Calculated properties

Compound & Symmetry & Theory & Remark & Cell volume per atom [Å3/atom] \\
\hline
Sb2Te2SeS & P-1 & DFT-HSE06 & doubtful: this method may have relaxed the cell to another structure than the given one & 32.4 \\
Cs4H3Br & Pmmm & DFT-PBEsol & - & 36.3 \\